Calculated properties

Fr4TlF5 (space group I4), neutral Fr_Tl, 40-atom simulation cell, with respect to the elemental phases
functional: r²SCAN
energy of formation: -1.69 eV

Li2ThTl2S4 (space group C2/m), Bi substituting for S (next to 1 Li), 1 in 16
functional: r²SCAN
lattice constant a: 15.09 angstrom
unit-cell parameter b: 4.230 angstrom
cell parameter along the c axis: 7.511 angstrom
avg. dopant–NN distance: 3.002 angstrom
change in average atomic volume: 2.378 %